Computed values

compound  case  functional  remark  result
rearranged configuration of F- and NH-bearing amorphous Si3N4  one impact of a neutral 25 eV Br atom, normal incidence, b(H) = 1.77 Å and b(N) = 1.30 Å, with H 0.7 Å above the top and N at it, Ts = 0 K  PBEsol on r2SCAN geometries  not checked against measurements; a longer run might end differently; one trajectory, not a mean; a learned potential made the glass  ΔE_final of the relaxed Br-holding slab and everything that left it, at rest, relative to the untouched slab plus free Br -0.79 eV
bare (110) face of Mo  one impact of a neutral 75 eV Ar atom, 0 K slab, normal-incidence trajectory whose line lies 0.87 Å from one Mo at the top and 0.84 Å from another Mo 2.1 Å under the top  RPBE on r2SCAN geometries  not checked against measurements; not converged with the k-mesh; one trajectory, not a mean  residual energy change ΔE (relaxed slab and departed species at rest minus unperturbed slab and free projectile) 7.50 eV
clean Si(100)-p(2×2) with buckled dimers  one impact of a neutral 25 eV Ne atom, 0 K slab, normal-incidence trajectory whose line lies 1.79 Å from one Si at the top and 0.84 Å from another Si 1.4 Å under the top  PBEsol on r2SCAN geometries  not checked against measurements; one trajectory, not a mean; too near zero to tell its sign  residual energy change ΔE (relaxed slab and departed species at rest minus unperturbed slab and free projectile) 0.07 eV
bare (111) face of Cu  one impact of a neutral 5 eV Cl atom, normal incidence, aim line 0.71 Å off one topmost Cu and 1.90 Å off a second topmost Cu, 0 K  r2SCAN  not checked against measurements; one trajectory, not a mean  ΔE_final of the relaxed Cl-holding slab and everything that left it, at rest, relative to the untouched slab plus free Cl -3.36 eV
(101) face of α-cristobalite SiO2, hydroxylated with 4.9 single silanols per nm², then loaded with 4.9 HCl per nm²  one impact of a neutral 50 eV Ar atom, incidence along the normal, b = 1.42 Å to Cl at height 2.3 Å above the top and b = 0.07 Å to H at height 0.8 Å above the top, aimed 0.1 Å from the highest Si atom, slab at 0 K  RPBE on r2SCAN geometries  not checked against measurements; a longer run might end differently; one trajectory, not a mean  ΔE_final of the relaxed Ar-holding slab and everything that left it, at rest, relative to the untouched slab plus free Ar 3.71 eV
adsorbate-free Si0.5Ge0.5(100) with p(2×2) dimer buckling  one impact of a neutral 50 eV Ar atom, incident at 55° from the normal, on a line that passes 0.66 Å from Si 3.0 Å below the top and 1.91 Å from Si 1.8 Å below the top, slab at 0 K  r2SCAN+rVV10 on r2SCAN geometries  not checked against measurements; not converged with the k-mesh; one trajectory, not a mean  residual energy change ΔE (relaxed slab and departed species at rest minus unperturbed slab and free projectile) 8.27 eV